First-principles data

Q: What does r2SCAN meta-GGA give for a sulfur atom occupying a selenium lattice site in ordered InTe0.5Se0.5 (R-3m, rhombohedral) (substituted fraction x = 1/7)?
A: The density of states within about 0.4 eV of the Fermi energy is 0.460 states/eV per atom.